According to GW (G₀W₀@r²SCAN), YTa3O9 (P21/m) has a theoretical band gap of 5.25 eV.
At the r²SCAN+rVV10 level, rock-salt radium sulfide shows a mean electron effective mass of 0.46 m_e.
According to r²SCAN, Y2CuGa (P4/mmm, tetragonal) has an interband ε2 (0.5 eV) of 20, an interband ε2 (0.75 eV) of 13, an interband ε2 (1 eV) of 9.0, an interband ε2 (1.25 eV) of 14, an interband ε2 (1.5 eV) of 22 and an interband ε2 (2 eV) of 16.
At the r²SCAN level, MnFeSi2 (P4/mmm, tetragonal) shows an elastic constant (C11) of 374 GPa, an elastic constant (C12) of 139 GPa, an elastic constant (C13) of 181 GPa, an elastic constant (C33) of 432 GPa, an elastic constant (C44) of 114 GPa and an elastic constant (C66) of 125 GPa.